Simulation summary

compound; symmetry; method; result
LaGa2Si2; P-3m1, No. 164; r²SCAN+rVV10; formation enthalpy -0.41 eV/atom
WMoS4; P-6m2, No. 187; BEEF-vdW; lowest ω_opt(Γ) (< 0 if imaginary) 16.59 cm-1